Simulation summary

With HSE06, we obtain for B2NP (P-4m2, No. 115) ([001] axis strained uniaxially by -1%) a calculated minimum direct band gap of 1.425 eV.
Calculations on Mo2SSe2Te (R3m) with MACE-MPA-0+D3(BJ) (machine-learned potential) yield an incompressibility of 59 GPa.
Calculations on the Ti-Co-Al compound Ti2Co3Al (Cmmm, No. 65) with r2SCAN yield a calculated energy band gap of 0.0 eV.
Calculations on the Mg-Au-Zn compound Mg2AuZn3 (R-3m, No. 166) with PET-OMat-S (machine-learned potential) (remark: without LO-TO splitting) yield a highest phonon wavenumber at q = 0 (without LO–TO splitting) of 265 cm⁻¹.